First-principles data

Task: estimate the DD-PBE0 on HSE06 geometries result for La on Zr's site next to a vacancy of O in monoclinic ZrO2 (P21/c) (charge -2, spin 1/2, on the O site with 3 Zr at a mean 2.09 Å, about C1 symmetry, nucleus: Zr with 7 O at 2.11 to 2.26 Å, 3.27 Å from the atom with the most spin) (remark: hardly checked against measurements for such a metal; the orbital term is left out, and may be large; the isotropic part lacks core polarization).
Answer: axial ⁹¹Zr hyperfine coupling b (A∥ = a + 2b) -6.11 MHz

Task: estimate the r²SCAN result for Cr on Rh's site in RhAl (Pm-3m) (remark: not checked against measurements).
Answer: solution energy (against bulk Cr and bulk Rh) 2.17 eV